Relaxed structures from a DFT study of these cases:
- Ti on Si's site with added H near the interface of HfO2/SiO2 on Si0.75Ge0.25(001) strained to Si
- Ti on Si's site near the interface of HfO2/SiO2 on Si0.75Ge0.25(001) strained to Si

They can include metastable forms and reference structures, such as a clean host or a free molecule. Learned potentials proposed many of the starting structures, and made any amorphous part.

A periodic cell (Ge22H5Hf33O130Si99Ti, net moment 1 μB), relaxed in r2SCAN:
290
Lattice="10.8885 0 0 0 10.8885 0 1.0626 -0.3853 38.1647" pbc="T T T"
O 2.837 2.773 0.069
O 8.307 8.14 0.119
Si 4.044 3.87 0.212
Si 9.473 9.275 0.192
Si 1.592 1.754 0.318
Si 1.996 7.061 0.285
Si 4.068 9.393 0.267
Si 7.203 6.984 0.393
Si 7.501 1.804 0.474
Si 9.141 3.574 0.475
Ge 2.825 0.06 1.527
Si 0.24 8.14 1.485
Si 8.512 0.054 1.624
Si 5.671 2.776 1.584
Si 3.065 5.51 1.629
Ge 5.585 8.183 1.618
Ge 8.3 5.391 1.723
Ge 0.064 2.756 1.755
Si 4.29 1.385 2.918
Si 9.806 6.793 2.947
Ge 1.552 4.216 2.985
Si 1.515 9.524 2.951
Ge 7.017 9.616 2.955
Si 6.905 4.085 3.11
Si 4.33 6.809 3.097
Si 9.762 1.294 3.162
Si 5.609 0.052 4.348
Ge 2.926 2.739 4.342
Ge 8.399 8.161 4.333
Si 8.333 2.712 4.404
Si 0.195 5.511 4.422
Si 2.902 8.202 4.351
Si 5.642 5.462 4.49
Si 0.254 10.84 4.453
Si 6.974 1.365 5.74
Si 1.559 6.857 5.743
Si 4.277 9.563 5.73
Si 1.579 1.368 5.783
Si 4.247 4.108 5.774
Si 9.714 4.097 5.751
Si 7.037 6.813 5.79
Si 9.742 9.517 5.763
Si 2.959 0.043 7.144
Ge 8.356 -0.002 7.127
Ge 5.607 2.717 7.125
Si 11.068 2.73 7.12
Si 5.644 8.189 7.094
Ge 2.892 5.485 7.154
Si 8.406 5.473 7.159
Ge 11.065 8.148 7.168
Si 9.734 1.368 8.519
Si 1.496 4.1 8.507
Ge 6.979 4.131 8.523
Si 4.303 6.866 8.5
Si 7.014 9.474 8.501
Ge 1.566 9.576 8.534
Si 4.288 1.369 8.561
Si 9.722 6.793 8.599
Si 5.669 -0.067 9.84
Si 2.897 2.788 9.838
Si 11.049 0.013 9.917
Ge 8.342 2.715 9.945
Si 5.615 5.525 9.886
Si 11.079 5.434 9.959
Ge 2.947 8.181 9.961
Si 8.359 8.168 9.95
Si 1.572 1.398 11.148
Si 4.188 4.221 11.2
Si 7.088 1.113 11.282
Si 9.686 4.106 11.317
Si 1.547 6.807 11.338
Si 6.979 6.811 11.301
Si 9.732 9.52 11.349
Si 4.366 9.563 11.299
H 5.877 1.151 12.416
Ge 3.017 0.163 12.551
Ge 11.076 2.668 12.558
Ti 5.803 2.895 12.605
Ge 8.296 5.437 12.749
Si 2.98 5.554 12.712
Si 11.101 8.171 12.716
Si 8.413 -0.063 12.834
Ge 5.696 8.195 12.752
Ge 1.6 4.068 13.894
Si 1.672 9.617 13.879
Si 9.794 1.343 14.091
Si 4.412 1.407 14.137
Si 9.731 6.825 14.12
Si 4.259 6.913 14.196
Si 7.01 4.128 14.407
Ge 7.047 9.533 14.356
Si 0.573 0.187 15.319
Si 2.682 2.498 15.258
Si 10.982 5.219 15.264
Si 8.797 2.993 15.417
Si 3.27 8.767 15.359
Si 5.055 10.419 15.415
Si 5.861 5.839 15.543
Si 8.265 7.878 15.666
O 1.583 1.392 15.769
O 9.96 4.068 15.897
O 7.003 6.908 16.015
H 0.878 5.88 16.331
O 3.067 3.335 16.599
O 8.27 2.179 16.735
O 11.215 10.245 16.72
H 5.325 -0.093 16.834
O 2.489 8.639 16.831
O 5.089 5.477 16.932
O 8.958 8.125 17.137
Si 1.304 9.366 17.695
O 6.504 3.588 18.004
Si 2.61 3.391 18.147
Si 7.88 2.746 18.2
O 10.059 5.931 18.161
O 1.089 3.992 18.276
Si 5.328 4.665 18.299
Si 9.819 7.519 18.38
O 11.254 8.263 18.419
O 9.232 3.507 18.717
O 2.7 1.906 18.753
O 3.854 4.208 18.828
Si 10.523 4.519 18.834
O 1.999 10.27 18.843
O 7.425 1.558 19.174
O 5.977 5.568 19.476
Si 2.087 0.76 19.692
O 9.02 7.745 19.804
O 0.581 1.273 20.052
O 6.673 10.093 20.153
Si 7.536 0.567 20.431
O 10.747 4.787 20.403
O 9.135 0.278 20.592
O 2.944 0.577 21.046
Si 6.398 5.191 20.993
Si 10.401 1.042 21.216
O 7.841 4.538 21.273
Si 9.207 7.999 21.398
Hf 6.007 8.812 21.478
O 5.293 4.157 21.614
O 6.389 6.669 21.685
O 7.093 1.216 21.833
O 3.261 5.762 21.828
O 10.374 8.966 21.753
Hf 9.733 4.475 22
O 4.157 8.236 22.049
O 10.047 2.428 22.06
O 7.864 8.581 22.22
O 2.857 3.145 22.335
O 9.334 6.593 22.257
O 1.557 7.702 22.313
Si 3.894 4.369 22.36
O 11.049 0.288 22.5
Si 3.021 7.189 22.533
O 5.398 10.284 22.745
Hf 3.158 1.037 22.957
O 11.303 4.822 23.317
Hf 0.701 9.239 23.289
Hf 7.59 6.643 23.501
O 2.591 9.959 23.456
Hf 6.586 0.851 23.713
O 4.911 1.963 23.755
O 1.598 1.815 23.901
O 3.844 4.605 24.017
O 6.478 5.013 23.984
Hf 10.441 1.542 24.119
O 8.869 4.87 24.12
O 8.417 1.987 24.175
O 3.352 7.21 24.21
O 5.886 7.62 24.21
Hf 1.853 3.83 24.341
Hf 4.444 9.195 24.291
O 11.47 7.831 24.823
Hf 10.436 6.038 24.9
O 10.638 10.603 24.895
O 8.737 7.459 24.956
Hf 5.046 5.926 25.147
O 6.225 10.146 25.061
O 3.723 0.339 25.222
Hf 7.511 3.611 25.174
O 11.004 3.075 25.421
O 1.385 5.482 25.637
O 6.589 1.672 25.717
Hf 4.549 2.201 25.889
O 2.723 3.011 26.065
O 5.595 4.013 26.092
Hf 2.162 7.318 26.172
O 3.721 8.773 26.194
O 6.705 6.271 26.486
O 3.765 6.024 26.67
O 8.606 9.769 26.689
O 9.793 5.994 26.773
Hf 6.821 -0.248 26.926
Hf 8.3 7.586 26.949
Hf 10.525 10.419 26.948
O 1.458 0.774 27.007
O 1.283 9.118 27.03
O 8.002 3.756 27.068
Hf 3.023 10.474 27.065
O 9.927 1.451 27.192
Hf 0.94 2.713 27.317
O 4.697 0.885 27.516
O 6.497 8.809 27.718
Hf 6.512 4.912 28.051
O 1.95 6.903 28.233
O 9.975 7.942 28.185
O 7.271 1.128 28.358
O 10.393 3.91 28.363
Hf 8.879 2.492 28.537
O 2.241 3.787 28.479
O 4.905 3.66 28.607
Hf 3.379 5.467 28.651
O 8.024 6.168 28.71
Hf 9.955 5.85 28.912
O 5.225 6.38 29.009
O 2.77 9.719 29.027
O 10.621 10.331 29.032
Hf 0.835 8.508 29.137
Hf 5.599 1.876 29.361
O 0.924 1.862 29.503
Hf 5.764 8.319 29.546
O 7.298 3.464 29.561
O 5.412 10.476 29.817
O 3.73 1.501 30.053
O 11.071 6.93 30.274
O 9.279 1.879 30.433
Hf 2.356 2.962 30.356
O 2.908 5.105 30.538
O 7.381 8.192 30.522
Hf 10.898 0.485 30.741
Hf 3.61 10.357 30.677
O 9.533 4.664 30.89
O 4.4 8.461 31.045
O 0.914 9.356 31.045
O 5.847 2.5 31.393
Hf 7.926 3.238 31.55
O 1.945 0.85 31.755
O 1.049 3.682 31.804
Si 10.571 4.498 32.108
Si 7.705 8.395 32.091
O 3.494 3.37 32.228
O 7.067 4.924 32.219
Hf 11.158 7.861 32.295
O 9.875 0.085 32.43
O 2.386 7.205 32.414
O 9.165 7.834 32.361
O 7.455 9.944 32.457
Hf 2.506 5.176 32.611
Si 4.827 2.593 32.666
O 7.798 1.697 32.781
O 11.227 5.805 32.779
O 6.492 7.584 32.907
O 3.208 9.829 32.855
O 4.259 1.108 33.037
Si 8.4 0.237 33.069
Si 2.745 0.467 33.142
O 4.716 5.934 33.089
Hf 4.047 7.943 33.113
O 9.745 3.578 33.203
Si 6.365 5.93 33.236
O 5.436 3.314 33.997
O 11.192 8.716 34.085
O 1.916 0.772 34.457
O 2.43 5.177 34.573
O 7.176 5.828 34.649
O 8.25 0.05 34.692
Si 9.967 3.424 34.864
O 3.407 7.592 34.97
O 11.496 2.877 35.199
O 8.776 2.494 35.404
O 9.628 4.903 35.407
O 9.251 7.459 35.388
O 3.477 2.535 35.471
Si 5.104 2.791 35.522
Si 10.749 8.128 35.512
Si 1.945 1.956 35.574
Si 8.48 6.05 35.603
Si 2.429 6.43 35.592
Si 7.794 1.227 35.7
O 6.181 1.557 35.659
O 11.81 6.962 35.874
O 5.436 3.789 36.771
O 10.808 9.204 36.76
O 1.846 1.267 37.037
O 2.837 5.853 37.06
O 7.864 5.973 37.105
O 8.12 0.756 37.202
H 5.785 9.576 37.224
H 10.707 3.627 37.325
O 4.015 7.909 37.96

A periodic cell (Ge22H5Hf33O130Si99Ti, charge +1), relaxed in r2SCAN:
290
Lattice="10.8885 0 0 0 10.8885 0 1.0626 -0.3853 38.1647" pbc="T T T"
O 2.815 2.749 0.092
O 8.283 8.119 0.142
Si 4.024 3.843 0.216
Si 9.454 9.249 0.195
Si 1.567 1.73 0.314
Si 1.973 7.032 0.281
Si 4.043 9.37 0.268
Si 7.181 6.958 0.392
Si 7.479 1.778 0.472
Si 9.116 3.549 0.476
Ge 2.796 0.035 1.527
Si 0.215 8.108 1.487
Si 8.488 0.028 1.625
Si 5.648 2.744 1.591
Si 3.041 5.482 1.631
Ge 5.558 8.155 1.616
Ge 8.271 5.363 1.726
Ge 10.924 2.727 1.755
Si 4.261 1.351 2.922
Si 9.777 6.763 2.948
Ge 1.523 4.188 2.982
Si 1.488 9.495 2.95
Ge 6.989 9.589 2.953
Si 6.879 4.057 3.115
Si 4.304 6.783 3.097
Si 9.734 1.268 3.164
Ge 2.892 2.708 4.341
Ge 8.367 8.13 4.331
Si 5.578 0.015 4.352
Si 8.305 2.683 4.409
Si 0.164 5.479 4.422
Si 2.875 8.173 4.35
Si 5.613 5.435 4.492
Si 0.223 10.81 4.451
Si 6.942 1.332 5.738
Si 1.529 6.828 5.737
Si 4.248 9.524 5.739
Si 1.545 1.337 5.784
Si 4.217 4.076 5.768
Si 9.684 4.068 5.757
Si 7.007 6.786 5.795
Si 9.71 9.485 5.758
Si 2.928 0.012 7.14
Ge 8.316 -0.042 7.123
Ge 5.576 2.686 7.12
Si 11.031 2.694 7.129
Ge 2.856 5.449 7.144
Si 5.612 8.148 7.114
Si 8.375 5.444 7.163
Ge 11.037 8.119 7.161
Si 9.69 1.322 8.516
Si 1.465 4.072 8.505
Ge 6.949 4.092 8.525
Si 4.26 6.81 8.508
Ge 1.535 9.546 8.527
Si 6.975 9.451 8.517
Si 4.257 1.34 8.554
Si 9.693 6.771 8.593
Si 2.864 2.752 9.832
Si 5.633 -0.073 9.854
Si 11.006 -0.028 9.91
Ge 8.29 2.65 9.949
Si 11.051 5.413 9.949
Si 5.569 5.458 9.907
Ge 2.915 8.149 9.949
Si 8.331 8.141 9.951
Si 1.529 1.365 11.129
Si 6.985 1.123 11.334
Si 9.673 4.039 11.281
Si 4.138 4.147 11.254
Si 1.516 6.783 11.327
Si 6.924 6.789 11.288
Si 4.343 9.521 11.282
Si 9.684 9.503 11.357
Ti 6.062 3.105 12.447
Ge 2.989 0.129 12.496
Ge 11.072 2.654 12.562
Ge 8.262 5.38 12.682
Si 2.959 5.561 12.729
Si 11.052 8.128 12.712
Si 8.376 -0.045 12.838
Ge 5.694 8.195 12.761
Si 4.459 1.475 13.909
Ge 1.582 4.073 13.894
Si 1.647 9.583 13.858
Si 9.807 1.324 14.096
Si 9.67 6.763 14.144
Si 4.242 6.943 14.2
H 6.074 3.049 14.305
Ge 7.048 9.548 14.36
Si 7.124 4.233 14.568
Si 2.747 2.513 15.191
Si 0.612 0.174 15.306
Si 10.99 5.208 15.29
Si 3.285 8.83 15.346
Si 5.064 10.526 15.327
Si 8.876 2.94 15.491
Si 5.803 5.91 15.606
O 1.717 1.327 15.651
Si 8.243 7.891 15.688
O 10.023 4.026 15.948
O 6.954 6.965 16.061
H 0.892 5.926 16.312
O 3.111 3.297 16.567
H 5.301 0.079 16.732
O 11.261 10.289 16.732
O 8.297 2.126 16.773
O 2.536 8.7 16.824
O 5.042 5.497 16.969
O 8.988 8.116 17.123
Si 1.334 9.383 17.709
O 6.532 3.611 17.916
Si 2.626 3.35 18.12
O 10.09 5.918 18.14
Si 7.883 2.749 18.224
O 1.111 3.975 18.237
Si 5.336 4.643 18.312
Si 9.85 7.507 18.376
O 11.287 8.247 18.372
O 2.694 1.86 18.703
O 9.246 3.508 18.704
O 3.872 4.147 18.819
Si 10.551 4.508 18.831
O 2.006 10.249 18.888
O 7.373 1.611 19.218
O 5.995 5.53 19.481
Si 2.103 0.757 19.715
O 9.05 7.74 19.785
O 0.605 1.287 20.067
O 6.679 10.104 20.154
Si 7.54 0.577 20.448
O 10.778 4.775 20.392
O 9.147 0.31 20.541
Si 6.419 5.186 21.01
O 2.977 0.597 21.052
Si 10.404 1.053 21.216
O 7.864 4.532 21.266
Si 9.228 8.004 21.387
Hf 6.017 8.827 21.495
O 5.311 4.156 21.625
O 6.413 6.675 21.671
O 10.404 8.969 21.717
O 3.282 5.763 21.824
O 7.127 1.202 21.863
Hf 9.757 4.482 22.006
O 4.166 8.239 22.021
O 10.052 2.438 22.057
O 9.35 6.597 22.241
O 7.889 8.59 22.207
O 2.876 3.147 22.343
O 1.57 7.701 22.308
Si 3.91 4.373 22.37
O 11.026 0.285 22.501
Si 3.037 7.194 22.526
O 5.4 10.297 22.756
Hf 3.182 1.044 22.977
O 11.323 4.828 23.314
Hf 0.711 9.238 23.283
O 2.597 9.962 23.449
Hf 7.61 6.656 23.5
Hf 6.599 0.851 23.742
O 4.93 1.975 23.772
O 1.603 1.813 23.893
O 3.855 4.617 24.022
O 6.496 5.029 23.977
Hf 10.449 1.54 24.129
O 8.886 4.874 24.108
O 8.428 1.993 24.184
O 3.37 7.223 24.202
O 5.902 7.635 24.191
Hf 1.866 3.829 24.346
Hf 4.449 9.204 24.301
O 11.484 7.83 24.816
Hf 10.451 6.037 24.907
O 10.65 10.599 24.895
O 8.754 7.461 24.956
Hf 5.062 5.938 25.144
O 6.233 10.146 25.074
O 3.732 0.343 25.218
Hf 7.524 3.619 25.174
O 11.016 3.08 25.42
O 1.4 5.483 25.638
O 6.604 1.673 25.735
Hf 4.565 2.208 25.91
O 2.734 3.008 26.064
O 5.608 4.021 26.079
Hf 2.173 7.319 26.173
O 3.732 8.776 26.198
O 6.717 6.273 26.481
O 3.779 6.029 26.667
O 8.613 9.767 26.693
O 9.803 5.99 26.775
Hf 6.826 -0.256 26.943
O 1.465 0.773 27.005
Hf 8.31 7.586 26.954
O 1.29 9.115 27.03
Hf 10.532 10.418 26.95
O 8.012 3.757 27.068
Hf 3.028 10.474 27.07
O 9.933 1.452 27.189
Hf 0.945 2.711 27.319
O 4.707 0.872 27.52
O 6.51 8.797 27.725
Hf 6.519 4.908 28.047
O 1.958 6.899 28.232
O 9.981 7.937 28.19
O 7.281 1.121 28.368
O 10.4 3.907 28.366
Hf 8.886 2.49 28.539
O 2.25 3.779 28.478
O 4.915 3.64 28.581
Hf 3.383 5.461 28.646
O 8.029 6.165 28.708
Hf 9.96 5.845 28.916
O 5.231 6.366 29.008
O 2.773 9.716 29.028
O 10.627 10.327 29.031
Hf 0.84 8.504 29.139
Hf 5.607 1.871 29.364
O 0.927 1.856 29.502
O 7.301 3.461 29.561
Hf 5.769 8.306 29.55
O 5.418 10.463 29.816
O 3.737 1.495 30.055
O 11.077 6.925 30.277
O 9.283 1.876 30.436
Hf 2.359 2.953 30.357
O 2.918 5.096 30.535
O 7.383 8.175 30.528
Hf 10.901 0.479 30.742
Hf 3.618 10.349 30.677
O 9.532 4.66 30.893
O 4.403 8.451 31.048
O 0.913 9.35 31.048
O 5.849 2.497 31.396
Hf 7.927 3.232 31.55
O 1.947 0.846 31.754
O 1.05 3.68 31.801
Si 10.571 4.493 32.109
Si 7.705 8.386 32.096
O 3.492 3.362 32.231
O 7.067 4.916 32.224
Hf 11.156 7.855 32.295
O 9.876 0.077 32.43
O 2.384 7.2 32.416
O 9.165 7.827 32.371
O 7.453 9.937 32.454
Hf 2.507 5.171 32.604
Si 4.826 2.587 32.667
O 7.799 1.691 32.785
O 11.226 5.8 32.783
O 6.491 7.577 32.915
O 3.21 9.822 32.856
O 4.259 1.103 33.043
Si 8.4 0.228 33.066
Si 2.745 0.46 33.141
O 4.712 5.926 33.089
Hf 4.046 7.936 33.114
O 9.747 3.569 33.204
Si 6.361 5.922 33.235
O 5.429 3.307 34.004
O 11.19 8.702 34.094
O 1.912 0.761 34.456
O 2.425 5.161 34.57
O 8.249 0.037 34.691
O 7.167 5.815 34.653
Si 9.962 3.411 34.863
O 3.405 7.577 34.976
O 11.488 2.865 35.209
O 8.773 2.481 35.412
O 9.622 4.887 35.415
O 9.245 7.442 35.401
O 3.471 2.519 35.487
Si 5.097 2.775 35.522
Si 10.745 8.109 35.514
Si 1.936 1.943 35.572
Si 8.472 6.033 35.602
Si 2.424 6.413 35.587
Si 7.788 1.213 35.694
O 6.176 1.543 35.661
O 11.808 6.948 35.887
O 5.424 3.763 36.785
O 10.793 9.181 36.772
O 1.83 1.248 37.036
O 2.828 5.826 37.059
O 7.853 5.95 37.106
O 8.104 0.737 37.2
H 5.761 9.558 37.23
H 10.688 3.609 37.332
O 3.986 7.889 37.972

A periodic cell (Ge22H5Hf33O130Si99Ti, charge +2, net moment 1 μB), relaxed in r2SCAN:
290
Lattice="10.8885 0 0 0 10.8885 0 1.0626 -0.3853 38.1647" pbc="T T T"
O 2.858 2.785 0.115
Si 4.063 3.884 0.185
O 8.336 8.148 0.166
Si 9.495 9.289 0.164
Si 4.102 9.408 0.242
Si 1.606 1.768 0.3
Si 2.022 7.069 0.251
Si 7.525 1.816 0.441
Si 9.174 3.59 0.445
Si 7.228 6.989 0.373
Ge 2.856 0.072 1.531
Si 0.274 8.161 1.477
Si 8.537 0.074 1.618
Si 5.706 2.797 1.579
Si 3.089 5.526 1.625
Ge 5.613 8.202 1.626
Ge 8.335 5.394 1.725
Ge 0.081 2.776 1.766
Si 4.33 1.398 2.898
Si 9.841 6.808 2.92
Si 1.543 9.538 2.945
Ge 7.048 9.636 2.941
Ge 1.583 4.23 2.968
Si 6.934 4.101 3.108
Si 4.353 6.824 3.088
Si 9.782 1.308 3.16
Ge 2.968 2.755 4.349
Ge 8.437 8.177 4.34
Si 5.642 0.067 4.368
Si 8.359 2.729 4.415
Si 0.218 5.523 4.429
Si 2.93 8.22 4.358
Si 0.285 -0.029 4.454
Si 5.672 5.484 4.492
Si 7.009 1.38 5.748
Si 1.59 6.869 5.738
Si 4.306 9.571 5.738
Si 1.623 1.38 5.771
Si 4.286 4.127 5.773
Si 9.746 4.11 5.75
Si 7.068 6.835 5.785
Si 9.778 9.533 5.759
Si 0.24 2.752 7.115
Si 5.683 8.206 7.121
Ge 8.397 0.014 7.151
Si 2.99 0.056 7.161
Ge 5.637 2.731 7.152
Ge 2.929 5.502 7.173
Si 8.432 5.489 7.16
Ge 0.208 8.163 7.186
Si 9.819 1.382 8.499
Si 1.539 4.116 8.517
Ge 7.023 4.144 8.525
Si 4.348 6.867 8.522
Si 7.037 9.511 8.521
Ge 1.603 9.582 8.547
Si 4.309 1.383 8.576
Si 9.741 6.807 8.595
Si 5.722 0 9.889
Ge 8.441 2.733 9.91
Si 2.944 2.821 9.872
Si 5.651 5.508 9.934
Si 11.092 0.021 9.959
Si 11.118 5.462 9.959
Ge 2.997 8.202 9.994
Si 8.383 8.19 9.955
Si 7.166 1.235 11.246
Si 1.627 1.411 11.176
Si 9.735 4.127 11.303
Si 4.278 4.178 11.287
Si 1.574 6.828 11.343
Si 7.008 6.836 11.3
Si 4.421 9.592 11.318
Si 9.731 9.536 11.368
Ge 3.101 0.205 12.629
Ge 11.073 2.645 12.582
Ti 5.568 2.494 12.681
Si 2.968 5.522 12.71
Ge 8.37 5.499 12.744
Si 11.146 8.214 12.726
Si 8.34 -0.064 12.821
Ge 5.691 8.175 12.79
H 5.794 4.216 13.084
Ge 1.584 4.05 13.908
Si 1.719 9.647 13.911
Si 9.765 1.283 14.061
Si 9.787 6.865 14.125
Si 6.962 4.154 14.232
Si 4.225 6.88 14.195
Ge 7.027 9.504 14.386
Si 4.357 1.285 14.485
Si 10.934 5.189 15.271
Si 0.528 0.17 15.355
Si 2.578 2.493 15.359
Si 8.712 2.915 15.353
Si 3.235 8.688 15.424
Si 5.84 5.803 15.534
Si 5.062 10.258 15.607
Si 8.276 7.848 15.681
O 1.417 1.449 15.844
O 9.793 4.085 15.763
O 7.05 6.812 15.947
H 0.802 5.766 16.397
O 2.981 3.38 16.64
O 8.151 2.177 16.679
O 11.167 10.171 16.701
O 2.407 8.545 16.85
O 5.08 5.454 16.919
H 5.389 10.552 17.03
O 8.917 8.111 17.155
Si 1.25 9.323 17.724
O 6.434 3.555 18
Si 7.815 2.721 18.186
Si 2.55 3.41 18.206
O 9.996 5.912 18.151
O 1.024 3.989 18.296
Si 5.291 4.66 18.318
Si 9.76 7.495 18.42
O 11.195 8.244 18.458
O 9.183 3.481 18.647
O 2.665 1.913 18.769
O 3.804 4.241 18.841
O 1.979 10.276 18.796
Si 10.451 4.506 18.854
O 7.391 1.51 19.133
O 5.963 5.566 19.466
Si 2.053 0.747 19.698
O 8.951 7.72 19.819
O 11.429 1.238 20.037
O 6.635 10.063 20.137
Si 7.497 0.538 20.419
O 10.667 4.776 20.41
O 9.098 0.258 20.569
O 2.911 0.543 21.037
Si 6.374 5.182 20.995
Si 10.361 1.017 21.21
O 7.809 4.506 21.248
Si 9.164 7.985 21.417
Hf 5.972 8.799 21.487
O 5.26 4.149 21.593
O 6.374 6.658 21.682
O 10.349 8.942 21.729
O 7.053 1.201 21.81
O 3.225 5.741 21.819
O 10.013 2.409 22.042
Hf 9.678 4.448 22.032
O 4.125 8.213 22.027
O 7.832 8.581 22.238
O 2.834 3.12 22.316
O 9.289 6.575 22.263
O 1.526 7.684 22.302
Si 3.863 4.35 22.351
O 11.005 0.264 22.493
Si 2.989 7.171 22.525
O 5.354 10.277 22.739
Hf 3.134 1.017 22.956
O 11.272 4.805 23.311
Hf 0.671 9.218 23.281
O 2.558 9.939 23.447
Hf 7.555 6.64 23.52
Hf 6.558 0.838 23.703
O 4.884 1.951 23.747
O 1.568 1.796 23.886
O 3.815 4.585 24.007
O 6.448 5 23.975
Hf 10.413 1.521 24.118
O 8.838 4.855 24.118
O 8.388 1.977 24.157
O 3.323 7.195 24.2
O 5.851 7.611 24.205
Hf 1.823 3.812 24.333
Hf 4.41 9.184 24.292
O 11.444 7.814 24.816
Hf 10.412 6.022 24.9
O 10.614 10.585 24.89
O 8.718 7.45 24.959
O 6.198 10.135 25.05
Hf 5.012 5.909 25.14
O 3.693 0.323 25.209
Hf 7.478 3.595 25.172
O 10.978 3.058 25.413
O 1.36 5.464 25.63
O 6.563 1.658 25.706
Hf 4.521 2.189 25.88
O 2.694 2.995 26.056
O 5.564 3.999 26.087
Hf 2.134 7.304 26.166
O 3.693 8.759 26.19
O 6.683 6.254 26.474
O 3.738 6.011 26.666
O 8.581 9.757 26.683
O 9.77 5.977 26.772
Hf 6.796 -0.264 26.915
Hf 8.276 7.575 26.948
Hf 10.498 10.406 26.943
O 1.432 0.762 27.007
O 1.256 9.104 27.023
O 7.974 3.74 27.064
Hf 2.996 10.462 27.057
O 9.902 1.439 27.184
Hf 0.915 2.702 27.308
O 4.667 0.875 27.508
O 6.478 8.791 27.71
Hf 6.487 4.902 28.045
O 1.917 6.884 28.227
O 9.951 7.928 28.181
O 7.245 1.113 28.348
O 10.368 3.894 28.362
Hf 8.853 2.478 28.526
O 2.219 3.774 28.476
O 4.881 3.648 28.608
Hf 3.355 5.457 28.642
O 8 6.154 28.708
Hf 9.933 5.837 28.902
O 5.201 6.369 29.003
O 2.747 9.699 29.015
O 10.598 10.318 29.03
Hf 0.813 8.497 29.125
Hf 5.576 1.862 29.348
O 0.905 1.849 29.508
Hf 5.752 8.306 29.539
O 7.275 3.451 29.557
O 5.384 10.453 29.803
O 3.713 1.484 30.06
Hf 2.341 2.948 30.349
O 11.045 6.924 30.276
O 9.252 1.862 30.43
O 2.886 5.098 30.537
O 7.37 8.188 30.521
Hf 10.879 0.474 30.733
Hf 3.582 10.337 30.662
O 9.515 4.646 30.895
O 4.384 8.444 31.043
O 0.911 9.347 31.037
O 5.839 2.475 31.39
Hf 7.909 3.221 31.535
O 1.931 0.84 31.763
O 1.04 3.672 31.806
Si 10.561 4.487 32.104
Si 7.693 8.395 32.087
O 3.487 3.364 32.225
O 7.061 4.909 32.228
Hf 11.144 7.847 32.268
O 9.866 0.074 32.434
O 2.374 7.195 32.416
O 9.152 7.838 32.375
O 7.436 9.943 32.462
Hf 2.494 5.168 32.594
Si 4.817 2.582 32.656
O 7.794 1.7 32.806
O 11.213 5.795 32.779
O 6.482 7.577 32.906
O 3.205 9.822 32.858
Si 8.391 0.232 33.064
Si 2.738 0.458 33.14
O 4.247 1.11 33.068
O 4.708 5.925 33.096
Hf 4.042 7.936 33.091
O 9.748 3.567 33.214
Si 6.357 5.925 33.228
O 5.432 3.308 33.989
O 11.206 8.698 34.078
O 1.919 0.765 34.469
O 2.413 5.167 34.574
O 8.25 0.041 34.696
O 7.173 5.828 34.652
Si 9.968 3.42 34.858
O 3.407 7.593 34.974
O 11.494 2.875 35.224
O 8.789 2.491 35.436
O 9.629 4.895 35.425
O 9.258 7.457 35.41
O 3.481 2.537 35.505
Si 5.106 2.788 35.502
Si 10.762 8.119 35.494
Si 1.947 1.958 35.563
Si 8.483 6.046 35.584
Si 2.43 6.429 35.569
Si 7.796 1.225 35.685
O 6.185 1.562 35.68
O 11.82 6.968 35.914
O 10.809 9.212 36.748
O 5.441 3.795 36.761
O 1.851 1.277 37.047
O 2.857 5.853 37.051
O 7.875 5.979 37.106
O 8.116 0.749 37.202
H 5.818 9.597 37.206
H 10.774 3.679 37.324
O 4.054 7.916 37.967
